{"compound": "Ag2Pd2O7", "space_group": "Fd-3m", "method": "r2SCAN", "calculated VBM–CBM gap [eV]": 0.00}
{"compound": "(001)-oriented AcRu2Ge2 surface", "space_group": "I4/mmm", "method": "PBEsol", "workfunction [eV]": 2.17}
{"compound": "GaAl3O6", "space_group": "Imm2", "method": "HSE06", "magnetization M [Bohr magnetons per atom]": 0.00}
{"compound": "Ag2HgSnSe2S2", "space_group": "C2", "method": "G0W0@r²SCAN (with r²SCAN's spin-orbit coupling added)", "calculated minimum direct band gap (G0W0+SOC) [eV]": 0.54, "calculated E_g,dir − E_g (G0W0+SOC) [eV]": 0.00}
{"compound": "stannite Ag2CdGeSe4", "method": "PBEsol", "formation energy per atom [eV/atom]": -0.26}
{"compound": "Tl6W2TeO18", "space_group": "P321", "method": "r²SCAN+rVV10", "average volume per atom [Å³ per atom]": 13.2}
{"compound": "CsLa3P2Se2", "space_group": "R-3m", "method": "HSE06", "calculated E_g (direct) [eV]": 1.47, "calculated E_g^SOC [eV]": 1.05, "crystal density [g/cc]": 5.04, "formation energy ΔE_cp relative to the most competing phases [meV per atom]": 13}
{"compound": "BiAsO4", "space_group": "I4_1/amd", "method": "HSE06", "formation energy per atom [eV/atom]": -1.29, "observed": "BiAsO4 (phase not stated): formation enthalpy = -795.21 kJ/mol (298.15 K)"}